Task: estimate the PBE result for Co6FeMn (P4/mmm, tetragonal) (under 6 GPa).
Answer: theoretical bandgap energy 0.00 eV

Task: estimate the PBE result for LaCuZn (Imm2).
Answer: theoretical bandgap energy 0.00 eV

Q: What does HSEsol give for InAlN2 (P3m1) (+2% biaxial strain in the (0001) plane, other dimensions held)?
A: The theoretical bandgap energy is 1.83 eV.
In the lab, Al0.5In0.5N (alloy, wurtzite, P63mc) shows an optical gap of 2.56 eV (film, sputtered on sapphire, degenerate n-type 10^20-10^21 cm-3, Burstein-Moss shifted).

Q: What does LDA give for TaWN2 (Imm2) (+1.5% biaxial strain in the (001) plane)?
A: The theoretical bandgap energy is 0.00 eV.